We ran r²SCAN+rVV10 on BiSeI [Cmc21] and found that its magnetic moment per atom is 0.00 μB/atom.
When mercury indium selenide [I4̄2m] is calculated with DFT (r2SCAN), the magnetic moment per atom is 0.00 μB/atom.
When ZrNbI₄ [Cm] is calculated with PBE+D3, the magnetic moment per atom is 0.00 μB/atom.
When HfCuSiP [P4/nmm] is calculated with DFT (r2SCAN), the magnetic moment per atom is 0.00 μB/atom.
We ran hybrid DFT (HSE06) on Al₂Ge₂O₇ [C2/m] and found that its magnetic moment per atom is 0.00 μB/atom.
When ordered Hf₀.₅Ti₀.₅F₄ [Cmmm] is calculated with rev-vdW-DF2, the magnetic moment per atom is 0.00 μB/atom.
When Hf₃ZrO₄Se₄ [R3] is calculated with DFT (r2SCAN), the magnetic moment per atom is 0.00 μB/atom.
We ran r²SCAN+rVV10 on Cs₂Te₂ [Immm] and found that its magnetic moment per atom is 0.00 μB/atom.
When Li₂MgH₄ [Cmmm] is calculated with r²SCAN+rVV10, the magnetic moment per atom is 0.00 μB/atom.
We ran r²SCAN+rVV10 on CsIn₄AlTe₈ [C2/m] and found that its magnetic moment per atom is 0.00 μB/atom.
When Mo₂NH [I4₁/amd] is calculated with DFT-PBEsol, the magnetic moment per atom is 0.00 μB/atom.
We ran r²SCAN+D4 on Ti₂Ta₂S₅ [R3m] and found that its magnetic moment per atom is 0.00 μB/atom.